First-principles data

reaction [Hf(OH)6]²⁻ + C3H4O4 ⇌ [Hf(C3H2O4)(OH)4]²⁻ + 2 H2O in aqueous solution, ligand, in any protonation state: malonate by ωB97M-V/SMD//B3LYP-D4 with no outer waters (remark: not checked against measurements, and ωB97M-V/SMD's mean absolute error on binding constants is 8.1 log units) -> base-10 logarithm of the equilibrium constant at 25 °C 21.0, ΔrG° at 25 °C -119.8 kJ/mol
amorphous In-Ga-Zn oxide (In:Ga:Zn = 5:1:3), In atom (bonded to 4 O; 3.60 Å from the defect) at an O vacancy holding one H (charge +1; as H on metal; the missing O was bonded to 1 Ga and 2 Zn; nearest metals Ga at 1.8 Å, Zn at 2.0 Å, Zn at 2.3 Å, Zn at 2.9 Å and Zn at 3.2 Å) by LAK on r2SCAN geometries (remark: such values missed their lab check, which had only other elements; a learned potential made the glass) -> ¹¹⁵In quadrupolar coupling constant C_Q -294 MHz
molybdenum (No. 229), self-supporting film (orientation (110), thickness 1.12 nm), 5 atomic layers, with 7.1 Cl atoms/nm² adsorbed in an ordered layer on the top face, 300 K, current along [1-1-1] by PBEsol on rescaled r2SCAN geometries (remark: not checked against measurements; the adsorbed atoms are so close that they probably repel and overlap) -> ballistic conductance per unit width G/W 14.8 G₀/nm, ballistic Landauer conductance per cross-sectional area G/A 1.04 ×10¹⁵ S/m², ballistic conductance per unit area relative to bulk 0.804, conductivity normalised by its bulk value at the same constant τ 0.545, ballistic conductance normalized to the clean-film value in the same crystallographic direction 0.730
polar orthorhombic (Pca21) ZrO2 with Cr on 6.25% of the cation sites and compensating vacancies on 1.56% of the O sites, stress-free, one quasi-random Zr30Cr2O63 cell by DFT-PBEsol (remark: not checked against measurements) -> average high-frequency dielectric constant ε∞ 5.61